Calculated properties

Y₂SiSe (10-10) (space group R-3m), 7.0 Å film / PBEsol / average DOS within approximately ±0.2 eV of the Fermi level: 0.657 states/eV per atom
Mg₃Y₃PtPd₂ (space group P31m), substitutional Zn impurity at the Mg site (Zn_Mg), 1 in 9 / HSE06 / energy of substitution: -0.10 eV
Sn₅Ge₉ (space group Imm2), substitutional In impurity at the Sn site (In_Sn) (site 3 of 5), 1 in 10 / r2SCAN / average DOS within approximately ±0.4 eV of the Fermi level: 0.144 states/eV per atom
MgFeF₄ (001) (space group C2/c), 7.1 Å film / BEEF-vdW / maximum local spin moment: 3.652 μB
Co₂Pd₃Ni₄ (001) (space group C2/m), 16.5 Å film / PBEsol / average DOS within approximately ±0.2 eV of the Fermi level: 1.220 states/eV per atom / spin polarization ratio near the Fermi energy: -75.43 % / maximum local spin moment: 2.066 μB
Hf6CN5 (space group P2/m), neutral O interstitial, 24-atom cell / LDA / average DOS within approximately ±0.4 eV of the Fermi level: 0.204 states/eV per atom
AgSn (space group I4/m), (100) surface, 5.3 Å film / GAM (remark: doubtful: it includes the strain energy of another functional's geometry) / E_surf: 0.30 J m⁻²
HfZr₃Se₈ (space group R-3m), nanosheet, 3 layers / HSE06+D3 / IP: 6.14 eV
Y₂InSn₂ (100) (space group P4/mbm), 15.4 Å film / HSE06 (remark: doubtful: it includes the strain energy of another functional's geometry) / E_surf: 0.79 J m⁻²
SrCaNH (space group Imma) / PBEsol / cell volume per atom: 17.4 Å³ per atom
CaHf2Ir2 (space group I4/mmm), (100) surface, 8.8 Å film / PET-OMat-S (machine-learned potential) / E_surf: 1.34 J m⁻²
Cs₂AgIrCl₆ (110) (space group Fm-3m), 14.2 Å film / mBEEF / IP: 5.77 eV